DFT results

Al₂GaInS₆ [#6] was studied in HSE06, where its calculated band gap equals 2.6 eV.
Within PBE+D3, an isolated sheet of ZnMg₂Cl₆ [#12] (2-layer) is found to have a calculated band gap of 4.7 eV.